Computed values

Q: What does r²SCAN+rVV10 give for a C atom (bonded to 2 O and C, and to Ta of the surface) of intact adsorbed CF3COOH on clean, distorted cubic TaN(100) surface (areal coverage of 0.65 per square nanometer) (remark: the thin slab distorts; the surface is metastable, as it has a lower form)?
A: The minimum C–O bond length is 1.40 angstrom, the maximum bond distance r_max(C–O) is 1.52 angstrom, the d(C–C) is 1.52 angstrom, the adsorbate–surface C–Ta bond length is 2.27 angstrom and the height h above the top non-H atom of the adsorbate-free slab is 1.4 angstrom.